First-principles data

Compound, Case, Theory, Remark, Length of the shortest adsorbate-to-surface Cl-Mo bond [angstrom]
HfCp2Cl2 adsorbed on bare Mo(110), "coverage 0.89 per nm², intact", vdW-DF2, "at best metastable, as a reacted form is lower in r2SCAN+rVV10", 2.64